Computed values

Q: What does r²SCAN on r²SCAN+rVV10 geometries give for a surface C atom (bonded to 3 H, and to B of the adsorbate; 1.2 Å above the adsorbate-free surface's top heavy atom) beside reacted BCl3 (split into CH3BCl2 (with CH3 from the slab, with no bond to the surface) and Cl (on Si)) on amorphous SiO₂ bearing 4.1 silicon-bound CH₃ groups per square nanometer (coverage 0.69 per nm²) (remark: one small patch, and a learned potential made the glass; other products may be lower)?
A: The Bader charge of C (ground state) is -0.74 e and the Bader charge of C (with the core hole, counting its charge) is -1.46 e.

Task: estimate the r²SCAN on r²SCAN+rVV10 geometries result for a C atom (bonded to 3 H and N; C-N 1.45 Å; one of 2 alike) of intact adsorbed Ti(NMe2)4 on clean (110) surface of NiAl (coverage 1.08 per nm²) (remark: the hole is probably overscreened in this small cell; a charge-transfer final state, so the main line may lie higher).
Answer: Bader charge of C (with the core hole, counting its charge) -0.77 e and adsorbate's gain of Bader electrons with the core hole (which overstates the charge transfer) 0.77

Q: What does r²SCAN on r²SCAN+rVV10 geometries give for a C atom (bonded to 3 H and Al; one of 2 alike) of intact adsorbed AlMe2(OiPr) on amorphous InGaZnO4 with 6.9 OH per nm² (coverage 0.86 per nm²) (remark: one small patch, and a learned potential made the glass; the surface is metastable, as it has a lower form; a bond of the surface opens)?
A: The Bader charge of C (ground state) is -0.58 e, the Bader charge of C (with the core hole, counting its charge) is -1.34 e, the adsorbate's gain of Bader electrons with the core hole (which overstates the charge transfer) is 0.10 and the range of the initial-state C 1s shifts over the like atoms (highest less lowest) is 0.32 eV.

Task: estimate the r²SCAN on r²SCAN+rVV10 geometries result for a C atom (bonded to 2 C and S, and to Ru of the surface) of intact adsorbed PhSH on Ru(0001) (clean surface) (coverage 0.99 per nm²) (remark: at best metastable, as a reacted form is lower).
Answer: Bader charge of C (ground state) -0.27 e, Bader charge of C (with the core hole, counting its charge) -1.21 e and adsorbate's gain of Bader electrons with the core hole (which overstates the charge transfer) 0.95

Q: What does r²SCAN on r²SCAN+rVV10 geometries give for a C atom (bonded to 3 H and C) of intact adsorbed EtSH on 0.5 ML O(3-fold hollow)/Mo(110)-(2×1) (coverage 0.89 per nm²) (remark: at best metastable, as a reacted form is lower)?
A: The Bader charge of C (ground state) is 0.06 e.

Task: estimate the r²SCAN on r²SCAN+rVV10 geometries result for a C atom (in C12H33HfN4; bonded to 2 H, N and C; one of 4 alike) of reacted Hf(NEtMe)4 (turned into C12H33HfN4 (with H from the slab, on O and Zr)) on hydroxylated m-ZrO₂(1̄11) at a bridging OH coverage of 4.5 nm⁻² (coverage 0.75 per nm²) (remark: other products may be lower).
Answer: Bader charge of C (ground state) 0.40 e, Bader charge of C (with the core hole, counting its charge) -0.72 e, adsorbate's gain of Bader electrons with the core hole (which overstates the charge transfer) 0.14 and range of the initial-state C 1s shifts over the like atoms (highest less lowest) 0.25 eV

Q: What does r²SCAN on r²SCAN+rVV10 geometries give for a C atom (in C4H10AlO; bonded to 3 H and Al) of reacted AlMe2(OiPr) (split into C4H10AlO (on W) and CH3 (on W)) on bare W(110) (coverage 0.88 per nm²) (remark: other products may be lower; a charge-transfer final state, so the main line may lie higher)?
A: The Bader charge of C (with the core hole, counting its charge) is -1.36 e and the adsorbate's gain of Bader electrons with the core hole (which overstates the charge transfer) is 0.77.

Task: estimate the r²SCAN on r²SCAN+rVV10 geometries result for a C atom (bonded to H, C and N; 4.3 Å above the adsorbate-free surface's top heavy atom) of intact adsorbed imidazole on Cu(111) (clean surface) (coverage 1.14 per nm²) (remark: the hole is probably overscreened in this small cell; a charge-transfer final state, so the main line may lie higher).
Answer: Bader charge of C (with the core hole, counting its charge) -0.80 e and adsorbate's gain of Bader electrons with the core hole (which overstates the charge transfer) 0.70

Task: estimate the r2SCAN meta-GGA result for a complex of substitutional oxygen on the carbon site and the hydrogen interstitial (O_C–Hᵢ) in 4H-SiC (4H polytype, charge +1, on the C site with 4 Si at 1.88 to 1.90 Å, atom: C with 4 Si at 1.88 to 1.93 Å, 3.1 Å from the defect).
Answer: Bader charge of C (ground state) -2.70 e and change in the Bader charge of C (from the perfect crystal) 0.03 e

Task: estimate the r2SCAN meta-GGA result for the carbon interstitial (Cᵢ) in TaN in #187 (most stable site, C takes a site of N and pushes that atom out, C next to 1 N, host N displaced off the lattice sites).
Answer: Bader charge of C -0.37 e and Bader volume of C 7.1 Å³

Q: What does r²SCAN on r²SCAN+rVV10 geometries give for a C atom (in C5H5Mg; bonded to H, 2 C and Mg; one of 5 alike) of reacted MgCp2 (split into C5H5Mg (on Rh) and C5H5 (on Rh)) on Rh(111) (clean surface) (coverage 1.01 per nm²) (remark: other products may be lower)?
A: The Bader charge of C (ground state) is -0.20 e.

Q: What does r²SCAN on r²SCAN+rVV10 geometries give for a C atom (bonded to 3 H and C, and to Al of the surface) of intact adsorbed GaEt3 on bare α-Al2O3(0001) (coverage 0.73 per nm²) (remark: at best metastable, as a reacted form is lower)?
A: The Bader charge of C (ground state) is -0.17 e, the Bader charge of C (with the core hole, counting its charge) is -1.20 e and the adsorbate's gain of Bader electrons with the core hole (which overstates the charge transfer) is 0.13.